the hafnium vanadium nitride Hf2VN4 (Pnma, orthorhombic) was studied in r2SCAN+rVV10, where its mass per unit volume equals 10.65 g/cm3, its formation energy ΔE_cp relative to the most competing phases equals 103 meV per atom, its cohesive energy (E_coh) equals 6.96 eV per atom and its DOS at the Fermi level equals 0.19 per eV per atom.
Within r²SCAN, Ru2WO6 (Pbcn) is found to have a mass per unit volume of 8.48 g/cm3, a formation energy ΔE_cp relative to the most competing phases of 43 meV per atom, a cohesive energy (E_coh) of 5.76 eV per atom and a DOS at the Fermi level of 0.16 per eV per atom.